DFT results

WS2 (space group P63/mmc), +1.5% biaxial strain in the (0001) plane by SevenNet-l3i5+D3(BJ) (machine-learned potential) => energy relative to the unstrained cell 6.905 meV/atom, mean in-plane stress, positive in tension 4.095 GPa
tetragonal LuNi$_{2}$Si$_{2}$ (space group I4/mmm), -1% isotropic strain within the (001) plane by PET-MAD-S 1.6 (machine-learned potential) => energy relative to the unstrained cell 1.728 meV/atom, mean in-plane stress, positive in tension -1.991 GPa
orthorhombic SrFe$_{2}$ZrO$_{6}$ (space group Imm2), -0.5% isotropic strain within the (001) plane by MACE-MPA-0 (machine-learned potential) => energy relative to the unstrained cell 0.428 meV/atom, mean in-plane stress, positive in tension -1.138 GPa
orthorhombic TiSi (space group Cmmm), +3% isotropic strain within the (010) plane by RPBE (remark: doubtful) => energy relative to the unstrained cell 11.34 meV/atom
AlF3 (space group Pm-3m), +1.5% biaxial strain in the (111) plane by MACE-MPA-0 (machine-learned potential) => energy relative to the unstrained cell 3.545 meV/atom, mean in-plane stress, positive in tension 3.087 GPa
4H-Ge, strained +5.4% in shear between [1$\bar{1}$00] and [11$\bar{2}$0] by Tersoff (force field) => energy relative to the unstrained cell 11.91 meV/atom, shear stress 3.083 GPa
In3GaTe2Se2 (space group P3m1), +1.6% biaxial strain in the (0001) plane by PBE+D3(BJ) => energy relative to the unstrained cell 3.056 meV/atom, mean in-plane stress, positive in tension 1.025 GPa
ilmenite NaSbO3 (space group R-3), -1% biaxial strain in the (0001) plane by DFT (PBEsol) => energy relative to the unstrained cell 2.574 meV/atom, mean in-plane stress, positive in tension -2.903 GPa
BiAlO3 (space group R3m), +0.75% uniaxial strain along [11-20] by PET-OMat-S (machine-learned potential) => energy relative to the unstrained cell 0.033 meV/atom, uniaxial stress, positive in tension -0.530 GPa
tetragonal SrPbTi$_{2}$O$_{6}$ (space group P4/mmm), +0.75% isotropic strain within the (001) plane by PET-MAD-S 1.6 (machine-learned potential) => energy relative to the unstrained cell 1.442 meV/atom, mean in-plane stress, positive in tension 2.527 GPa
tetragonal Na₄AsBr (space group No. 139), -1% (001) biaxial strain by vdW-DF-C09 => energy relative to the unstrained cell 0.785 meV/atom, mean in-plane stress, positive in tension -0.451 GPa
orthorhombic La$_{3}$FeAl$_{2}$O$_{9}$ (space group Cmmm), +3% isotropic strain within the (001) plane by MACE-MPA-0 (machine-learned potential) => energy relative to the unstrained cell 19.57 meV/atom, mean in-plane stress, positive in tension 8.683 GPa
cubic NiSc (space group Pm$\bar{3}$m), -1.5% isotropic strain within the (001) plane by MACE-MPA-0 (machine-learned potential) => energy relative to the unstrained cell 4.484 meV/atom, mean in-plane stress, positive in tension -2.992 GPa
Si7C3 (space group R3m), -1.5% biaxial strain in the (0001) plane by PET-OMAD-S (machine-learned potential) => energy relative to the unstrained cell 2.155 meV/atom, mean in-plane stress, positive in tension -1.252 GPa
hexagonal Mg$_{2}$Ni, ε_[0001] = -3%, uniaxial by EAM (force field) (remark: doubtful: it relaxed to a cell whose proportions differ from the given one's by over 8%) => energy relative to the unstrained cell 2.997 meV/atom, uniaxial stress, positive in tension -1.675 GPa
rhombohedral SiGe (space group R$\bar{3}$m), -1% isotropic strain within the (11$\bar{2}$0) plane by DFT (PBEsol) => energy relative to the unstrained cell 2.585 meV/atom, mean in-plane stress, positive in tension -1.883 GPa
In4Ga2As3Sb3 (space group C2), +2.4% uniaxial strain along [001] by DFT (PBEsol) => energy relative to the unstrained cell 2.512 meV/atom, uniaxial stress, positive in tension 1.196 GPa
tetragonal Pb$_{2}$TiRuO$_{6}$ (space group I4/m), +1.6% axial strain along [001] at fixed cross-section by SevenNet-0 (machine-learned potential) => energy relative to the unstrained cell 2.417 meV/atom, uniaxial stress, positive in tension 3.760 GPa
monoclinic Si$_{2}$GeO$_{6}$ (space group C2), +3.6% (001) biaxial strain, out-of-plane dimension fixed by rigid-ion Morse (force field) => energy relative to the unstrained cell 7.723 meV/atom, mean in-plane stress, positive in tension 2.379 GPa
Ruddlesden-Popper Sr2TiO4 (space group I4/mmm), -1% biaxial strain in the (110) plane by PW91 => energy relative to the unstrained cell 2.350 meV/atom, mean in-plane stress, positive in tension -2.735 GPa
orthorhombic Sn$_{3}$SiO$_{8}$ (space group Cmmm), ε_[001] = +3%, uniaxial by rigid-ion Morse (force field) => energy relative to the unstrained cell 10.89 meV/atom, uniaxial stress, positive in tension 10.38 GPa
hexagonal WMoS$_{2}$Se$_{2}$ (space group P$\bar{6}$m2), +3.6% (0001) biaxial strain, out-of-plane dimension fixed by GFN1-xTB (tight binding) (remark: doubtful: it relaxed to a cell whose proportions differ from the given one's by over 8%) => energy relative to the unstrained cell 27.16 meV/atom, mean in-plane stress, positive in tension 6.195 GPa
tetragonal Ti$_{2}$Nb$_{2}$VN$_{5}$ (space group I4mm), -1% isotropic strain within the (100) plane by BLYP (remark: doubtful) => energy relative to the unstrained cell 2.772 meV/atom
rhombohedral Ag$_{2}$BiPO$_{6}$ (space group R3), ε_[0001] = +1.2%, uniaxial by DFT (LDA) => energy relative to the unstrained cell 0.039 meV/atom, uniaxial stress, positive in tension 0.337 GPa